Within harmonic transition-state theory on r2SCAN+rVV10//rev-vdW-DF2, cyclo[C(CC)CCH(O)CHCHCH](ads) + O(ads) → cyclo[C(CC)CCH(O)CCHCH](ads) + OH(ads) on Mo(111) (remark: the same calculation in rev-vdW-DF2 missed its lab check on barriers) is found to have a log10 of the forward rate constant in s⁻¹ (200 °C, per site at unit coverages) of -5.6, a log10 of the forward rate constant in s⁻¹ (300 °C, per site at unit coverages) of -2.4, a log10 of the forward rate constant in s⁻¹ (400 °C, per site at unit coverages) of -0.1 and a log10 of the backward rate constant in s⁻¹ (300 °C, per site at unit coverages) of 3.7.
the reaction Rh(cod)(Cp)* → Rh(cyclo[CCHCHCHCH])(cod)* + H* on Rh(111) precovered with 5.7 NH per nm² (1.57 nm² cell, cod: 1,5-cyclooctadiene) was studied in harmonic transition-state theory on optB88-vdW//rev-vdW-DF2 (remark: the same calculation in rev-vdW-DF2 missed its lab check on clean surfaces' barriers; may be too fast, as any rise to the separated fragments isn't counted), where its log10 of the forward rate constant in s⁻¹ (200 °C) equals 4.3, its log10 of the forward rate constant in s⁻¹ (300 °C) equals 5.7 and its log10 of the forward rate constant in s⁻¹ (400 °C) equals 6.8.
Within harmonic transition-state theory on r2SCAN+rVV10//rev-vdW-DF2, the reaction cyclo[C(CH(CH3)2)CH2CH2CH(CH3)CH2CH2]* → cyclo[C(CH(CH3)2)CH2CH2CH(CH3)CH2CH]* + H* on Ru(10-15) (remark: the same calculation in rev-vdW-DF2 missed its lab check on barriers) is found to have a log10 of the forward rate constant in s⁻¹ (200 °C) of 13.0, a log10 of the forward rate constant in s⁻¹ (300 °C) of 13.1, a log10 of the forward rate constant in s⁻¹ (400 °C) of 13.1 and a log10 of the backward rate constant in s⁻¹ (300 °C, per site at unit coverages) of 5.2.
Within harmonic transition-state theory on optB88-vdW//rev-vdW-DF2, the reaction CH3CH2OH* + F* → CH3CH2O* + HF* on the Ir(111) surface (remark: the same calculation in rev-vdW-DF2 missed its lab check on barriers; a lower minimum lies just before the saddle) is found to have a log10 of the forward rate constant in s⁻¹ (200 °C, per site at unit coverages) of 12.6, a log10 of the forward rate constant in s⁻¹ (300 °C, per site at unit coverages) of 12.9 and a log10 of the forward rate constant in s⁻¹ (400 °C, per site at unit coverages) of 13.1.
Within harmonic transition-state theory on optB88-vdW//rev-vdW-DF2, CH3OH* dissociation to CH2OH* + H* over the hexagonal MoSi2(10-11) surface with Si termination (remark: the same calculation in rev-vdW-DF2 missed its lab check on barriers) is found to have a log10 of the forward rate constant in s⁻¹ (200 °C) of -2.4, a log10 of the forward rate constant in s⁻¹ (300 °C) of 0.1, a log10 of the forward rate constant in s⁻¹ (400 °C) of 1.8 and a log10 of the reaction probability per collision from the gas (300 °C) of -11.3.